Calculated properties

DFT-HSE06 gives Al4 Co1 Ir1 Ni2 (R-3m, #166) a density of states within about 0.4 eV of the Fermi level of 0.176 states/eV per atom, a spin polarisation near the Fermi level of 38.37 % and a largest spin moment on one atom of 1.548 μB. DFT-PBEsol gives a Pb_Ti center (site 1 of 2) in In1 O2 Ti4 Zn1 (P-6m2, #187) (substitution level 1/16) a density of states within about 0.4 eV of the Fermi level of 0.644 states/eV per atom. DFT-PBEsol predicts that a Co_Cr center (8-fold site) in C1 Cr5 Ge3 (P6_3/mcm, #193) (substitution level 1/20) has a density of states within about 0.4 eV of the Fermi level of 0.953 states/eV per atom, a spin polarisation near the Fermi level of 0.00 %, a net spin moment of the cell of 13.32 μB and a largest spin moment on one atom of 1.209 μB. DFT-r2SCAN gives Co3 Ga2 Y1 (P6/mmm, #191) a density of states within about 0.4 eV of the Fermi level of 0.668 states/eV per atom, a spin polarisation near the Fermi level of -34.09 % and a largest spin moment on one atom of 1.775 μB. DFT-HSE06 predicts that Ni1 Pd4 Pt4 (I4/mmm, #139) has a density of states within about 0.4 eV of the Fermi level of 0.530 states/eV per atom, a spin polarisation near the Fermi level of -43.53 % and a largest spin moment on one atom of 1.433 μB. OFR2 predicts that Sc substituting for Ti (12-fold site) in Ti2As (P31m) (1 in 18) has a density of states within about 0.4 eV of the Fermi level of 0.864 states/eV per atom. DFT-r2SCAN gives a P_N center (site 1 of 3) in C1 N3 Nb3 Zr1 (P3m1, #156) (substitution level 1/12) a density of states within about 0.4 eV of the Fermi level of 0.378 states/eV per atom. LDA (VWN) predicts that a Pb_Al center in Al1 Cu1 Y1 (P31m, #157) (substitution level 1/9) has a density of states within about 0.4 eV of the Fermi level of 0.565 states/eV per atom.